Calculated properties

| Compound | System | Functional | Remark | Bond length averaged over the stretching bonds [angstrom] |
|---|---|---|---|---|
| OH-terminated α-cristobalite SiO2(101) with 4.9 single Si-OH groups per nm² | band of the C-C stretch of CH3 bonded to C (mixed with the antisymmetric N-C stretch of CH2 bonded to C and N; rock of CH3 bonded to C; one mode per cell) at the reacting site after the step O-SiMe3* + SiH2(NEt2)2 → O-SiH2(NEt2)* + SiMe3(NEt2) (earlier: SiMe3(NMe2) binds at O-H and loses NMe2 as HNMe2), lateral cell size 1.6 nm² | DFT-PBEsol | the product may have lower forms | 1.519 |